DFT results

At the ωB97M-V/SMD//B3LYP-D4 with no outer waters level, the [B(C4H4O6)(OH)2]⁻ anion in water (tetrahedral, singlet, ligand bound by 1 alcohol O and 1 carboxyl O, protonated at alcohol O and carboxyl O; ligand, in any protonation state: L-tartrate) shows a B charge in Knizia's intrinsic atomic orbital scheme of 0.90 e, an intrinsic atomic orbital charge on the L-tartrate ligand of -1.13 e, a ⟨q_IAO⟩ of the OH ligands of -0.38 e and a net atomic charge of the most positive H from IAO population analysis of 0.403 e.

According to LDA on r²SCAN+rVV10 geometries, a free-standing (011) slab of polar orthorhombic (Pca21) Hf0.5Zr0.5O2 with 8 cation layers (polar axis c, Hf and Zr in alternate planes, at +1.5% biaxial strain, with 1 × (OH⁻ added on the positive face and H⁺ added on the negative face) per 39 Å² cell) (remark: not checked against measurements; rough, as the bare film leaves this phase) has an energy of reaction of the pristine film with H2O, per charge pair formed on its faces (negative if exothermic) of -1.206 eV.

At the rev-vdW-DF2//r²SCAN+rVV10 level, gaseous GaFBr2 (remark: only r2SCAN+rVV10 has a lab check's verdict) shows an E_dim per dimer (negative = bound) of -1.37 eV.

At the ωB97M-V/C-PCM//B3LYP-D4 level, Mo–O bond cleavage in MoO2(OH)-OMoO2OH (MoO3 cluster model) by acetic acid in aqueous solution (alternative path (not the lowest found) with the incoming ligand adding to the metal first, 3 extra explicit waters, 1 M etchant) (remark: this method missed its lab check; the metal has fewer neighbors than in many solids, so may react far more easily than its film; the metal may hold too few waters; ωB97M-V's barriers on metals are below measured ones; forms with a further bridge, which can be much lower, were left out) shows a largest free energy barrier at 25 °C measured from the reactants or any preceding minimum of 97.6 kJ mol⁻¹.

At the optB88-vdW//rev-vdW-DF2 level, the reaction Me-amd* → CH3NC(CH2)NCH3* + H* on Si-terminated NiSi2(111) (Me-amd: N,N'-dimethylacetamidinate) (remark: the same calculation in rev-vdW-DF2 missed its lab check) shows a transition-state energy relative to the adsorbed reactant of 1.00 eV.

According to HSE06-D3//r²SCAN+rVV10, H2O on β-Si3N4(0001) with 6.0 H atoms bonded to surface Si and 6.0 NH groups per nm² (0.67 intact molecules per nm²) (remark: not checked against measurements) has an adsorption energy (negative if bound) of -0.38 eV.

At the PBEsol level, Pca2₁ ZrO2 with 6.25% Al on cation sites, compensated by vacancies on 1.56% of O sites ((001) thin film, +2% epitaxial strain, one Zr30Al2O63 SQS supercell, lowest unconstrained path found for ferroelectric switching of 32 f.u.) (remark: not checked against measurements; the polar phase is strongly distorted) shows an energy barrier for polarization reversal of 48.2 meV per formula unit.

According to r2SCAN, substitutional F on the C site at the Si core of the basal 30° Shockley partial dislocation in CSi (space group P6_3mc) (4H polytype, Burgers vector 1/3⟨1-100⟩, line along ⟨11-20⟩, glide plane (0001), core structure: glide set, with its core atoms paired along the line, one defect per 12.3 Å of line) has a dNN(F) at the dislocation core, q = +1 of 1.77 Å, a q_Löwdin(F) at the dislocation core, defect charge q = +1 of -0.41 e, a separation between the most favourable binding site and the centre of the dislocation core in charge state +1 of 2.3 Å and a percentage excess in Voronoi volume, in the pristine core, at its preferred site in charge state +1 of -0.2 %.

According to transition-state theory with Eckart tunneling on r²SCAN-D4//ωB97X-D3(BJ), the gas-phase reaction NbF5 + HCOOH → Nb(HCOO)F4 + HF (remark: the same calculation in ωB97M-V missed its lab check on rates; overstated, as the saddle lies below the reactants) has a log10(k∞/cm³ molecule⁻¹ s⁻¹) at 100 °C of -14.5, a log10(k∞/cm³ molecule⁻¹ s⁻¹) at 200 °C of -14.5, a log10(k∞/cm³ molecule⁻¹ s⁻¹) at 300 °C of -14.5 and a log10(k∞/cm³ molecule⁻¹ s⁻¹) at 400 °C of -14.4.

According to r²SCAN+rVV10, a slab model of the monoclinic ZrO2 (-111) surface (P21/c, free-standing, 5 cation layers) (NH3 adsorbed on both faces, 3 per 44 Å² on each) (remark: not checked against measurements) has a surface stress component parallel to the 6.76 Å lattice vector (positive = tensile) of 0.73 N/m, an in-plane surface stress normal to the 6.76 Å lattice vector (positive = tensile) of 0.52 N/m and an absolute shear surface stress along the 6.76 Å lattice vector of 0.15 N/m.

According to RPBE//rev-vdW-DF2, CH2C(CH)O adsorbed on the Pt (111) facet (remark: the same calculation in rev-vdW-DF2 missed its lab check) has a formation energy relative to CH4(g), H2O(g) and H2(g) of 4.65 eV.

At the r²SCAN+SOC + Boltzmann transport with a constant relaxation time level, AuLa (space group Pnma) (crystal structure from r²SCAN, cell edges b, c, a in order of increasing length) (remark: the same calculation in r2SCAN missed its lab check on Hall coefficients for a constant mean free path; a component's sign depends on the scattering that is assumed) shows a 295 K ordinary Hall coeff. (low field, B along a, − for electrons, + for holes) of 5.64 ×10⁻¹⁰ m³/C, an initial slope dρ_H/dB of the ordinary Hall resistivity for B ∥ b at 295 K (negative if electron-like) of -4.79 ×10⁻¹⁰ m³/C, a 295 K low-field ordinary Hall coefficient (B along c, electrons negative, holes positive) of -9.91 ×10⁻¹⁰ m³/C and an ordinary Hall effect (OHE) coefficient averaged over orientations at 295 K (weak field, negative for electrons) of -3.02 ×10⁻¹⁰ m³/C.

At the PW6B95-D3(BJ)//ωB97X-D3(BJ) level, the oxidative addition MoCl4(g) + NH3(g) → MoH(NH2)Cl4(g) (remark: the same calculation in ωB97M-V missed its lab check on activation energies) shows an activation enthalpy ΔH‡ at 298 K for the triplet pathway from isolated reactants of 250.6 kJ mol⁻¹.

At the B3LYP-D4/C-PCM level, the first intermediate in the aqueous cleavage of the Si-N bond of Si(NH2)3-NH2 (a cluster model of silicon nitride) by HF2⁻ with NH4⁺ (3 further explicit waters, etchant at 1 mol/L, its parts already together, associative path; at this point: adduct) shows a r(Si–N_leaving) of 1.755 Å, a length of the new Si-F bond of 1.720 Å and an entering group–reaction centre–leaving group bond angle of 92 degrees.

According to r²SCAN+rVV10, adsorbed Se atom (Se_ad) on free-standing monolayer 1T-PtSe2 (remark: depends on the cell's size; not checked against measurements) has a binding energy of the free neutral atom to the sheet (positive if bound) of 1.97 eV.

At the transition-state theory on rev-vdW-DF2//r²SCAN+rVV10 level, diethylzinc adsorbed on a full inhibitor layer of aniline (bound by aniline → C6H6N* + ½ H2; 2.6 per nm²) on bare Mo(110) (1.54 nm² cell) (remark: not checked against measurements; its electronic state is in doubt; with estimated vibrations) shows an Arrhenius parameter Ea of molecular desorption at 250 °C of 0.41 eV, a log10(k_des/s⁻¹) for molecular desorption at 150 °C of 12.0 and a log10(k_des/s⁻¹) for molecular desorption at 250 °C of 13.0.

At the HSE06 level, Pca2₁ ZrO2 with 6.25% Gd on cation sites, compensated by vacancies on 1.56% of O sites (fully relaxed, one Zr30Gd2O63 special quasirandom structure (SQS), single-domain, x_1 along the long axis and x_3 along P, with P referenced to fluorite) (remark: not checked against measurements) shows a C44 of 77 GPa, a C55 of 70 GPa and a C66 of 106 GPa.

At the PBEsol (partly with r²SCAN force constants) + T-matrix and Boltzmann transport level, As substituting for Ga (As_Ga) in GaInO4Zn (space group R3m) (ordered structure, neutral defects, concentration 1 × 10²⁰ cm⁻³, directionally averaged) (remark: the same calculation in r2SCAN missed its lab check; the real, disordered material conducts heat much less well) shows a κL (300 K, defect mass perturbation only) of 23.2 W/m·K and a lattice thermal conductivity at room temperature with defect scattering from force-constant changes only of 17.3 W/m·K.

At the r²SCAN+rVV10 level, orthorhombic (oIII, Pca2_1) HfO2 with 1.56% of its oxygen sites left vacant without charge compensation ((001) film at +2% biaxial strain, Hf32O63 cell, uniform polarization reversal with the polar and spacer layers swapping roles) (remark: not checked against measurements) shows an end-point energy difference of the switching path (final minus initial) at fixed dopant arrangement of 10.1 meV per formula unit and a Ps = ΔP/2 along the c axis of 47.3 μC/cm².

According to RPBE, Ti substituting for Si (Ti_Si) in Si2Zr (space group Cmcm) (Si 4c site with nearest-neighbor Si at 2.60 Å) (remark: not checked against measurements; it's magnetic in only some functionals) has a relative formation energy of Ti (most stable site = 0) under extreme Zr-rich conditions, at which a native defect forms at no energy cost of 0.75 eV, a relative formation energy of Ti (most stable site = 0) under extreme Si-rich conditions, at which a native defect forms at no energy cost of 4.78 eV and a formation energy relative to the most stable Ti site, at the midpoint of the chemical potential range of 2.57 eV.

At the ωB97M-V//ωB97X-D3(BJ) level, the gas-phase dissociative ionization e⁻ + ZnEt2(PMe3) → ZnEt2 + PMe3⁺ + 2 e⁻ (remark: not checked against measurements) shows a thermochemical reaction threshold ΔE(0 K) of 8.13 eV.

According to ωB97M(2)//PBE0-D3(BJ), the gas-phase reaction Ti(nBu)Cl3 → TiHCl3 + C4H8 (C4H8: 1-butene) (remark: not checked against measurements; the saddle lies below the separated products) has a one-step enthalpic barrier at 298 K of 125.2 kJ mol⁻¹.

At the optB88-vdW//rev-vdW-DF2 level, the reaction RuCl2(CO)2* → RuCl2(CO)* + CO* on Ru(0001) precovered with 4.9 I per nm² (1.02 nm² cell) (remark: the same calculation in rev-vdW-DF2 missed its lab check on clean surfaces' barriers; the barrier may be too low, as DFT didn't follow the whole path; it binds differently on the clean surface) shows a transition-state energy relative to that on the clean surface, both referenced to the gas phase of 2.34 eV.

According to rev-vdW-DF2, the reaction SiCl3N(CH3)2* → N(CH3)2* + SiCl3* on Si-terminated tetragonal WSi2(112) (remark: not checked against measurements) has a ΔE of reaction with adsorbates at infinite separation of -0.92 eV.